DFT results

Calculations on WLi2NaO3F3 (R3, #146) with DFT-PBEsol yield an average ε∞ of 2.739, a n∞ (orientational average) of 1.655 and a birefringence (ne − no) of -0.116.

With r²SCAN+D3(BJ), we obtain for Cu4Zn5 (I4/mmm, #139) a volume of 12.3 Å^3/atom.

With DFT-HSE06, we obtain for ZnMg3Si2O8 (R-3m, #166) (on the lattice of Mg3ZnGe2O8) a theoretical band gap of 5.14 eV.

Calculations on WBa2O5 (Pnma, #62) (+1% uniaxial strain along [001]) with DFT-r2SCAN yield a distance from O to its farthest first-shell neighbor of 2.086 Å and a mean lateral strain ε_lat of -0.297 %.

Calculations on ZnMoNb2 (P4/mmm, #123) with rSCAN (remark: doubtful: it includes the strain energy of another functional's geometry) yield a formation energy from the elements of -0.08 eV per atom.

Calculations on tetragonal perovskite RuSrO3 (I4/mcm, #140) (+1% biaxial strain in the (110) plane, other dimensions held) with PBEsol+DMFT yield a theoretical band gap of 0.00 eV. In the lab, unstrained RuSrO3 (phase not stated) shows a band gap of 0 eV (metallic, no gap).

With GFN1-xTB (tight binding), we obtain for AlB4N5 (R3m, #160) a me* of 2.46 m0.

Calculations on Ge8S3SeTe4 (R-3m, #166) with PET-OMat-S (machine-learned potential) yield a bulk modulus of 44 GPa.

Calculations on GaZnPdRu (Pmmm, #47) with BEEF-vdW yield a volume of 14.4 Å^3/atom.

Calculations on TiScO (P4/nmm, #129) with rVV10 (remark: without LO-TO splitting) yield a highest phonon wavenumber at q = 0 (without LO–TO splitting) of 419 cm^-1.

With r²SCAN+rVV10, we obtain for HfSe3 (P21/m, #11) a formation energy from the elements of -1.17 eV per atom.

With r²SCAN+rVV10, we obtain for Mo2ZrCN2 (Imm2, #44) a volume of 11.0 Å^3/atom.

Calculations on La3NOS2 (C2/m, #12) (+2.25% shear strain between [100] and [010]) with PBE0 yield a theoretical band gap of 3.65 eV.

Calculations on Hf3Sr2S8 (C2/m, #12) (at 4 GPa) with HLE16 yield a theoretical band gap of 1.93 eV.

With WC, we obtain for CuIr2Y2 (Immm, #71) a DOS within ~0.2 eV of EF of 0.596 states/eV per atom.

With DFT-PBEsol, we obtain for Pb3SrO4 (I4mm, #107) (remark: doubtful: it relaxed to a cell whose proportions differ from the given one's by over 8%) a formation energy from the elements of -1.48 eV per atom.